cubic LiGaC<sub>4</sub>N<sub>4</sub> [P-43m] | r²SCAN+D4 | density 1.47 g/cm³ | energy above competing phases 431 meV/atom
hexagonal Cs-Cd compound Cs<sub>4</sub>Cd<sub>3</sub> [P6<sub>3</sub>/m] | r2SCAN | density 2.86 g/cm³ | cohesive energy 0.88 eV/atom | states at Fermi level 0.771 per eV per atom
monoclinic barium platinum vanadium oxide BaPtV<sub>2</sub>O<sub>8</sub> [C2/m] | r2SCAN | density 5.14 g/cm³ | energy above competing phases -2 meV/atom | cohesive energy 5.61 eV/atom
monoclinic holmium magnesium titanium oxide Ho<sub>2</sub>MgTiO<sub>6</sub> [P2<sub>1</sub>] | r2SCAN | density 7.41 g/cm³ | energy above competing phases 42 meV/atom
tetragonal magnesium germanide MgGe [P4/mmm] | r2SCAN | density 4.29 g/cm³ | energy above competing phases 219 meV/atom | cohesive energy 2.84 eV/atom | states at Fermi level 0.34 per eV per atom
rhombohedral calcium lutetium bismuth oxide Ca<sub>2</sub>LuBiO<sub>6</sub> [R-3] | r²SCAN+rVV10 | density 6.74 g/cm³ | energy above competing phases 37 meV/atom | cohesive energy 5.57 eV/atom
orthorhombic calcium nitride CaN<sub>2</sub> [Immm] | r2SCAN | density 2.73 g/cm³ | energy above competing phases 15 meV/atom | cohesive energy 4.50 eV/atom | states at Fermi level 0.16 per eV per atom
stannite InMn<sub>2</sub>CuSe<sub>4</sub> | r2SCAN | density 5.08 g/cm³ | energy above competing phases 5 meV/atom | cohesive energy 3.60 eV/atom
monoclinic barium magnesium cadmium arsenide Ba<sub>2</sub>MgCd<sub>2</sub>As<sub>4</sub> [C2/m] | r²SCAN+rVV10 | density 5.68 g/cm³ | cohesive energy 3.17 eV/atom
trigonal potassium lithium rhodium hydride K<sub>2</sub>LiRhH<sub>6</sub> [P-3m1] | r²SCAN+rVV10 | density 2.40 g/cm³ | energy above competing phases -37 meV/atom | cohesive energy 2.81 eV/atom
orthorhombic titanium molybdenum phosphide TiMo<sub>5</sub>P<sub>2</sub> [I222] | r2SCAN | density 8.41 g/cm³ | energy above competing phases 56 meV/atom | cohesive energy 5.45 eV/atom | states at Fermi level 0.60 per eV per atom
orthorhombic BrF<sub>5</sub> [Cmc2<sub>1</sub>] | r²SCAN+rVV10 | density 3.39 g/cm³ | energy above competing phases 6 meV/atom | cohesive energy 2.02 eV/atom; vs observed: density = 3.09 g/cm³ (212 K)
Ga2GeO5 [C2/m] | r2SCAN | density 6.20 g/cm³ | energy above competing phases 41 meV/atom | cohesive energy 4.92 eV/atom; vs observed: Ga2GeO5 (Pnnm): density = 4.98 g/cm³
tetragonal sodium silver rhenium oxide NaAgRe<sub>2</sub>O<sub>8</sub> [I-4] | r²SCAN+rVV10 | density 6.52 g/cm³ | energy above competing phases 1 meV/atom | cohesive energy 5.30 eV/atom
tetragonal BaNa<sub>2</sub>SiSe<sub>4</sub> [I-42m] | r2SCAN | density 4.13 g/cm³ | cohesive energy 3.73 eV/atom
orthorhombic cadmium platinum oxide CdPtO<sub>3</sub> [Cmcm] | r2SCAN | density 10.40 g/cm³ | energy above competing phases 47 meV/atom | cohesive energy 3.96 eV/atom
monoclinic Th<sub>3</sub>B<sub>2</sub>C<sub>3</sub> [P2/m] | r²SCAN+rVV10 | density 9.76 g/cm³ | energy above competing phases 2 meV/atom | cohesive energy 7.40 eV/atom | states at Fermi level 0.29 per eV per atom; vs observed: density = 9.94 g/cm³ (from unit cell)
cubic niobium oxide NbO [Pm-3m] | r2SCAN | density 7.23 g/cm³ | energy above competing phases -51 meV/atom | cohesive energy 6.85 eV/atom | states at Fermi level 0.35 per eV per atom; vs observed: density = 7.3 g/cm³ (X-ray), cohesive energy = 7.3 eV per atom (heat of atomization of crystalline solid)
monoclinic NaPH<sub>2</sub>S<sub>4</sub> [P2<sub>1</sub>] | r2SCAN | density 1.85 g/cm³ | energy above competing phases 19 meV/atom | cohesive energy 3.10 eV/atom
orthorhombic LuNO<sub>2</sub>Cl<sub>2</sub> [Amm2] | rev-vdW-DF2 | density 4.07 g/cm³ | energy above competing phases 135 meV/atom
Hg2GeTe3 [Cmc21] | vdW-DF-cx | density 7.50 g/cm³ | states at Fermi level 0.11 per eV per atom
triclinic rubidium gallium selenide Rb<sub>2</sub>Ga<sub>12</sub>Se<sub>13</sub> [P1] | r²SCAN+rVV10 | density 4.19 g/cm³ | energy above competing phases 32 meV/atom | cohesive energy 3.47 eV/atom
trigonal AlBaGeF [P3m1] | r²SCAN+rVV10 | density 4.70 g/cm³ | energy above competing phases 121 meV/atom | cohesive energy 4.54 eV/atom
PbBi [P4/mmm] | r2SCAN | density 10.75 g/cm³ | energy above competing phases 75 meV/atom | cohesive energy 2.48 eV/atom | states at Fermi level 0.50 per eV per atom
HgW2AsS3 [P-6m2] | r2SCAN | density 6.18 g/cm³ | energy above competing phases 66 meV/atom | cohesive energy 4.55 eV/atom
tetragonal rubidium silver scandium fluoride Rb<sub>4</sub>AgScF<sub>10</sub> [P4/mmm] | r²SCAN+rVV10 | density 3.81 g/cm³ | cohesive energy 4.12 eV/atom
tetragonal titanium niobium antimonide Ti<sub>3</sub>NbSb<sub>2</sub> [P-4m2] | PBEsol | density 7.18 g/cm³ | states at Fermi level 0.84 per eV per atom
orthorhombic Al<sub>4</sub>As<sub>2</sub>O<sub>9</sub> [Pbam] | r²SCAN+rVV10 | density 3.99 g/cm³ | energy above competing phases -2 meV/atom | cohesive energy 5.80 eV/atom
Cd2PbAs2 [P-3m1] | r2SCAN | density 7.60 g/cm³ | energy above competing phases -17 meV/atom | cohesive energy 2.32 eV/atom
monoclinic Ga<sub>4</sub>Se<sub>3</sub>S [Pm] | vdW-DF-cx | density 4.79 g/cm³ | energy above competing phases 5 meV/atom
LiPdIn2 [Fm-3m] | r2SCAN | density 8.10 g/cm³ | energy above competing phases 7 meV/atom | cohesive energy 3.13 eV/atom | states at Fermi level 0.25 per eV per atom
orthorhombic osmium rhodium boride Os<sub>4</sub>Rh<sub>3</sub>B<sub>4</sub> [Fmmm] | PBE | density 14.58 g/cm³ | energy above competing phases 273 meV/atom | cohesive energy 6.88 eV/atom | states at Fermi level 0.66 per eV per atom